Computed values

Q: What does harmonic transition-state theory on RPBE//rev-vdW-DF2 give for the reaction MoHCp2Cl* → MoCp2Cl* + H* on Mo(110) (remark: an adsorbate's ring lies on the surface, and has nearly left its metal)?
A: The log10 of the forward rate constant in s⁻¹ at 200 °C is 11.2, the log10 of the forward rate constant in s⁻¹ at 300 °C is 11.6, the log10 of the forward rate constant in s⁻¹ at 400 °C is 11.8 and the log10 of the reverse rate constant in s⁻¹ at 300 °C, per site at unit coverages is 11.2.

Q: What does r²SCAN+rVV10 give for the band of the bend of NH bonded to Mo and N (the lower in wavenumber of 2 such; one mode per cell) at the reacting site after the step O-MoCl4* + N2H4 → O-MoCl3(NHNH2)* + HCl (earlier: MoCl5 binds at O-H and loses Cl as HCl) on (101) surface of α-cristobalite SiO$_{2}$ with 4.9 Q³ silanols/nm² (1.6 nm² cell) (remark: such values missed their lab check in r2SCAN+rVV10; the product may have lower forms)?
A: The harmonic frequency is 745 cm^-1 and the harmonic frequency ω of the deuterated analog (D for H) is 585 cm^-1.

Task: estimate the r²SCAN on HSE06 geometries result for Pt replacing Ga (Pt$_\text{Ga}$) in wurtzite gallium nitride (charge -1, spin 1, about C3v symmetry, nucleus: N with 3 Ga at 1.90 Å and 1 Pt at 2.09 Å, 2.09 Å from the atom with the most spin).
Answer: ¹⁴N quadrupole coupling constant e²qQ/h -0.46 MHz and Voronoi atomic spin population ρ 0.072 electrons

Task: estimate the ωB97M-V/C-PCM//B3LYP-D4 result for wet-chemical oxidation of the Ge-H bond in Ge(GeH$_{3}$)F$_{2}$-H (cluster model for Ge) with aqueous PAA (peracetic acid) (3 further explicit waters, etchant at 1 mol/L, multistep oxidation) (remark: this method missed its lab check; probably too high, as this functional overestimates saddles with a long O-O bond).
Answer: ΔG‡ of TS2 for H transfer with O–H formation, Ge–H cleavage and O–O cleavage at 25 °C, measured from the separated reactants 131.1 kJ mol⁻¹

Task: estimate the harmonic transition-state theory on RPBE//rev-vdW-DF2 result for the elementary step Al(CH$_{3}$)$_{3}$* → Al(CH$_{3}$)$_{2}$* + CH$_{3}$* over the Al termination of RuAl(100) in the presence of preadsorbed fluorine (14.9 atoms/nm²) (1.07 nm² cell) (remark: the surface itself rearranges).
Answer: log10 of the forward rate constant in s⁻¹ at 200 °C 0.7, log10 of the forward rate constant in s⁻¹ at 300 °C 2.6, log10 of the forward rate constant in s⁻¹ at 400 °C 3.8 and log10 of the reverse rate constant in s⁻¹ at 300 °C, per site at unit coverages 3.2

Task: estimate the RPBE result for a 5-atom Re cluster on Co(0001) (lowest flat-lying form).
Answer: minimum Re-Re interatomic distance in the cluster 2.41 Å, shortest bond length to surface Co 2.43 Å, cluster net charge from Bader analysis 0.01 e, net Hirshfeld spin moment of the cluster 0.8 μB and metal–support adhesion energy of the whole cluster, with the free cluster held in its adsorbed shape (positive if bound) 12.89 eV

Task: estimate the r²SCAN with semicore states result for a Ga atom (bonded to 5 O at 1.86 to 2.02 Å) in amorphous In-Ga-Zn-O (In:Ga:Zn = 3:2:1) (defect-free, quenched sample 7) (remark: such values missed their lab check; a learned potential made the glass).
Answer: NQCC C_Q for Ga-71 15.6 MHz

Task: estimate the HSE06 ΔSCF on r²SCAN geometries result for Ag at an interstitial site (Ag$_\text{i}$) in α-alumina (charge +1, atom: O with 4 Al at 1.89 to 2.12 Å and 1 Ag at 2.18 Å, 2.2 Å from the defect) (remark: such values missed their lab check; metastable, as the same atoms form a lower defect).
Answer: E$_{B}$(O 1s) − E$_{B}$(O 1s, perfect crystal) 0.17 eV

Q: What does hybrid DFT (HSE06) give for Ag replacing Si (Ag$_\text{Si}$) in zinc-blende SiGe (an ordered alloy, charge -1, spin 1, about C3v symmetry, nucleus: Ge with 3 Si at 2.36 to 2.39 Å and 1 Ag at 2.50 Å, 2.5 Å from the atom with the most spin, mean of 3 alike) (remark: the ground state is unsure; the isotropic part lacks core polarization)?
A: The isotropic component of the germanium-73 hyperfine tensor is -33.6 MHz and the uniaxial part (A∥ − A$_{iso}$)/2 of the Ge-73 hyperfine tensor is -7.19 MHz.

Q: What does G0W0@ωB97X-D3(BJ)//ωB97X-D3(BJ) give for gaseous N(OH) (name: hydroxonitrogen) (remark: not checked against measurements)?
A: The E$_{B}$ of occupied level 1 (numbered from the HOMO, degenerate levels grouped) is 10.5 eV, the E$_{B}$ of occupied level 2 (numbered from the HOMO, degenerate levels grouped) is 11.7 eV, the E$_{B}$ of occupied level 3 (numbered from the HOMO, degenerate levels grouped) is 14.6 eV, the E$_{B}$ of occupied level 4 (numbered from the HOMO, degenerate levels grouped) is 14.8 eV, the E$_{B}$ of occupied level 5 (numbered from the HOMO, degenerate levels grouped) is 16.3 eV and the E$_{B}$ of occupied level 6 (numbered from the HOMO, degenerate levels grouped) is 16.6 eV.

Task: estimate the RPBE//r²SCAN+rVV10 result for the reaction Al* + 3 F* + 3 H2O(g) → Al vacancy + Al(OH)3(g) + 3 HF(g) at a top Al atom (originally bonded to 5 F) on 5-fold site of α-AlF$_{3}$(01-12) (1.92 nm² cell) (remark: r2SCAN+rVV10 missed its lab check on which materials etch).
Answer: overall reaction energy per removed atom 4.71 eV

Task: estimate the BEEF-vdW on rev-vdW-DF2 geometries result for an ordered monolayer of the phosphonic acid C6H2F5O3P (R-PO(OH)2 → RPO3H* + ½ H2, R = pentafluorophenyl) on bare Ir(111) (3.93 molecules per nm², 2 per cell) (remark: not checked against measurements).
Answer: substrate workfunction (WF) before SAM deposition 5.71 eV

Task: estimate the PBEsol on HSE06 geometries result for the Se-Ga pair (Se$_\text{Si}$–Ga$_\text{Si}$) in diamond cubic silicon (space group Fd-3m) (charge 0, spin 1/2, about C3v symmetry, nucleus: Si with 4 Si at 2.35 to 2.36 Å, 3.86 Å from the atom with the most spin, mean of 3 alike) (remark: probably depends on the cell's size; the isotropic part lacks core polarization).
Answer: isotropic part of the ²⁹Si hyperfine tensor -8.12 MHz and ²⁹Si anisotropic hyperfine parameter b (with A∥ = a + 2b) -0.59 MHz

Task: estimate the HSE06 ΔSCF on r²SCAN+rVV10 geometries result for a C atom (bonded to 3 H and O) of intact adsorbed MeOH on clean In$_{0.5}$Ga$_{0.5}$As(110) (coverage 0.69 per nm²) (remark: its lab check passed, but had no case like this; the alloy is an ordered stand-in; less sure, as electrons probably drifted into a level that the hole pulls down).
Answer: binding energy E$_{b}$ of the carbon 1s level with respect to the vacuum level of the surface without adsorbates (calibrated to one measured line) 291.69 eV

Task: estimate the HSE06 ΔSCF on r²SCAN geometries result for an In atom (neighbours O at 2.13, 2.13, 2.18, 2.19, 2.20 and 2.29 Å; nearest metal In at 3.08 Å) in amorphous-phase In$_{2}$O$_{3}$ (defect-free, quenched sample 7) (remark: not checked against measurements; a learned potential made the glass).
Answer: E$_{B}$(In 3d) − ⟨E$_{B}$(In 3d, defect-free film)⟩ 0.04 eV

Q: What does B3LYP-D4/C-PCM give for transition state 2 along the aqueous HF pathway cleaving Hf-O in HfF$_{3}$-OSi(OH)$_{3}$, a cluster representing a silicate of Hf (3 further explicit waters, etchant at 1 mol/L, a path on which the metal first binds the new group; at this point: H transfer)?
A: The magnitude of the imaginary wavenumber is 541 cm^-1.

Q: What does PBEsol on HSE06 geometries give for F on O's site next to Y on Hf's site in monoclinic HfO2 (space group P21/c) (charge -1, spin 1/2, on the O site with 3 Hf at a mean 2.08 Å, about C1 symmetry, nucleus: Y with 6 O at 2.15 to 2.33 Å and 1 F at 2.24 Å, part of the defect, 4.22 Å from the atom with the most spin) (remark: hardly checked against measurements for such a metal; the isotropic part lacks core polarization)?
A: The isotropic part of the ⁸⁹Y hyperfine tensor is 0.07 MHz and the Y-89 axial HFCC b (A∥ = a$_{iso}$ + 2b) is 0.03 MHz.

Task: estimate the r²SCAN+rVV10 result for the reaction Si-N + CH3OH → Si-OCH3 + H-N of one molecule with one Si-N bond in amorphous SiOCN network in which 11% of the atoms are hydrogen (simulation cell Si$_{40}$O$_{40}$N$_{18}$C$_{10}$H$_{14}$) (at one 1.72 Å bond picked for a low transition state, with the attacked Si bonded to 1 O and 3 N, and the leaving N to 1 H and 2 Si at angles of 116° and 116° to the bond, in the product) (remark: the glass is a bond-switching model; the attacked bond doesn't fully break).
Answer: leaving-group distance d(Si–N_lg) at the attacked Si 1.93 Å, internuclear distance r between the attacked silicon and the oxygen of the attacking molecule 1.71 Å, distance between the attacking molecule's oxygen and the transferring hydrogen 2.09 Å and interatomic distance between the departing N and the migrating H 1.03 Å

Task: estimate the rev-vdW-DF2 result for HF adsorbed on Si-terminated IrSi(011) (axes b < a < c) precovered with 10.2 F per nm² (1.57 nm² cell) (remark: the surface itself rearranges; the layer rearranges into a lower form than its reference; an adsorbed state may be short-lived; the layer has a lower arrangement that the search missed; the search may have missed a lower arrangement of the layer; may include a further rebuilding of the surface).
Answer: net Bader charge of the adsorbate 0.00 e, work-function difference between the surface with and without the adsorbate -0.13 eV and top harmonic vibrational frequency of the adsorbed species 3627 cm^-1

Q: What does DFT (r2SCAN) give for GaN, layered hexagonal, buckling suppressed by constraint, cation-site dopants Sr (12.5%) and Ge (12.5%) (stress-free, one quasi-random Ga36Sr6Ge6N48 cell) (remark: not checked against measurements)?
A: The unit-cell dimension a is 3.444 Å and the c-axis lattice constant is 4.934 Å.

Task: estimate the one-shot HSE06 on r²SCAN+rVV10 orbitals and geometries result for a substrate-free TiO$_{2}$ film (tetragonal rutile, P42/mnm) with (110) orientation and 6 layers of cations (2×1 cell, bare, doped with 2 Sc for Ti and 1 O vacancy per 38 Å² cell, dopants in the outermost cation layer) (remark: not checked against measurements; one-shot gaps come out too wide in this compound; the k-mesh can miss a band edge).
Answer: dopant-side electron affinity 3.69 eV, electron affinity (E$_{vac}$ − E$_{C}$), far face 4.36 eV and theoretical band gap (counting any surface states) 3.9 eV

Task: estimate the ωB97M-V//r²SCAN+rVV10 result for the reaction TiCl4 → TiCl3* + Cl* (dissociative adsorption) on bare MgO(100) (1.41 nm² cell) (remark: not checked against measurements).
Answer: reactant adsorption energy (negative if bound) -2.41 eV and reaction energy at the most stable site found, from separated reactants to product -0.54 eV

Task: estimate the DFT (PBEsol) result for Sb diffusion along the Σ5 (310)[001] symmetric tilt grain boundary in fcc Rh (remark: the same calculation in r2SCAN missed its lab check).
Answer: E$_{m}$(Sb_Rh–V_Rh) along [001] 1.44 eV, E$_{m}$(Sb_Rh–V_Rh) along [1-30] 1.46 eV and antimony interstitial or interstitialcy migration barrier in the [1-30] direction 0.69 eV

Q: What does PBEsol on r²SCAN+rVV10 geometries give for a shorted capacitor of polar (Pca21) Hf0.5Zr0.5O2 (001) between N-ended TiN(111) electrodes (8 cation planes thick, ordered alloy, rock-salt TiN strained to fit the film, abrupt single-domain model, polarization counted from cubic fluorite, with 1/2 O removed for each outermost cation at its top interface, polarized away from the top interface) (remark: not checked against measurements)?
A: The out-of-plane internal field E$_{int}$ in the film (positive if parallel to the polarization) is 10.1 MV/cm.

Task: estimate the LAK on r²SCAN geometries result for heavily doped AlAs (F-43m) with 1.56% substitution of As by C ([C] = 3.4×10²⁰ cm⁻³) (periodic array of neutral dopants, at the undoped r2SCAN lattice, no spin-orbit coupling) (remark: not checked against measurements).
Answer: distance of the Fermi level below the top of the valence band when as many holes are added to the undoped host's rigid bands 0.092 eV and D(E$_{F}$) for rigid bands of the pure host at matched hole density 5.5e+21 per eV per cm³

Task: estimate the r²SCAN on r²SCAN+rVV10 geometries result for an O atom (bonded to H and C, and to Cu of the surface; donating an H bond to O) of intact adsorbed MeOH on clean Cu$_{2}$O(111) (coverage 0.81 per nm²) (remark: another termination may be more stable; the surface is metastable, as it has a lower form; includes a rearrangement of the slab).
Answer: ground-state Bader charge of O -1.21 e, O Bader charge (core-hole state, incl. hole charge) -0.80 e and Bader electrons gained by the adsorbate upon core-hole creation (overestimates the charge transfer) 0.25

Task: estimate the HSE06 on r²SCAN geometries result for a metal with a share of the trapped electrons at interstitial H (charge -1; with two electrons trapped on metals) in a-In-Zn-O (cation ratio In:Zn = 1:3) (remark: such values missed their lab check, which had only other elements; a learned potential made the glass; most sites may ionize in a larger cell; most sites include a lasting rearrangement of the glass; most sites are probably less stable than at charge +1).
Answer: ¹¹⁵In C_Q magnitude (mean of 25 In sites) 236 MHz, smallest ¹¹⁵In NMR quadrupolar coupling magnitude C_Q among 25 sites where the atom in question is indium 126 MHz, max abs(C_Q) for ¹¹⁵In over 25 sites where that atom is In 419 MHz, SD (1σ) of abs(C_Q) for ¹¹⁵In over 25 In sites 89 MHz, mean abs(C_Q) of ¹¹⁵In bonded to 3 O (7 sites) 334 MHz and mean abs(C_Q) of ¹¹⁵In bonded to 4 O (15 sites) 207 MHz

Task: estimate the PBEsol (partly with r²SCAN force constants) + T-matrix and Boltzmann transport result for Ta on Al's site in AlSb (space group F-43m) (neutral, 2 unpaired electrons, 1e20 defects/cm³) (remark: the same calculation in r2SCAN missed its lab check; leaves out scattering by the defect's spin or reorientation).
Answer: phonon heat conductivity at a temperature of 200 K 23.7 W/m-K, phonon heat conductivity at a temperature of 400 K 13.8 W/m-K and phonon heat conductivity at a temperature of 600 K 9.81 W/m-K

Q: What does binary-encounter-Bethe (BEB) theory on G0W0 levels//ωB97X-D3(BJ) give for gaseous Mo(NtBu)2Br (name: bromobis(tert-butylimido)molybdenum) (remark: not checked against measurements)?
A: The total ionization cross section at an incident electron energy of 50 eV is 35.7 Å², the total ionization cross section at an incident electron energy of 70 eV is 37.4 Å², the total ionization cross section at an incident electron energy of 100 eV is 36.1 Å², the total ionization cross section at an incident electron energy of 200 eV is 28.3 Å², the total ionization cross section at an incident electron energy of 500 eV is 16.5 Å² and the total ionization cross section at an incident electron energy of 1000 eV is 9.95 Å².

Task: estimate the rev-vdW-DF2 result for the reaction Al(N(CH3)2)I* → AlI* + N(CH3)2* on Al-terminated D023-ZrAl3(110) (remark: this method puts whole depositions too far uphill).
Answer: ΔE$_{rxn}$ (species adsorbed separately) 0.17 eV

Q: What does TASK give for Si on C's site near the interface of SiO2 on 4H-SiC(1-100) (1.0 Å into the 4H-SiC from interface 2, at a site bonded to 4 Si) (remark: one site in one model; shallow levels aren't counted)?
A: The favored charge state with the Fermi energy at the 4H-SiC VBM is 1 e and the defect charge state with the Fermi level at the conduction band edge of 4H-SiC is 0.00 e.

Task: estimate the r²SCAN on r²SCAN+rVV10 geometries result for a Sn atom (in C2H8NOSn; bonded to O and N, and to 3 O of the surface) of the adsorbed product of the step (O)2Sn(NMe2)2* + H2O → (O)2Sn(NMe2)(OH)* + HNMe2 (earlier: Sn(NMe2)4 binds at O-H and loses NMe2 as HNMe2, then the grafted group loses NMe2 as HNMe2 to another O-H) on hydroxylated rutile SnO$_{2}$(110) (OH_t 4.7 nm⁻², OH_br 4.7 nm⁻²) (coverage 0.78 per nm²) (remark: one NMe2 had taken a further hydrogen beforehand, which the equation doesn't show; the product may have lower forms).
Answer: ground-state Bader charge of Sn 2.38 e, Sn Bader charge (core-hole state, incl. hole charge) 2.64 e and Bader electrons gained by the adsorbate upon core-hole creation (overestimates the charge transfer) 0.45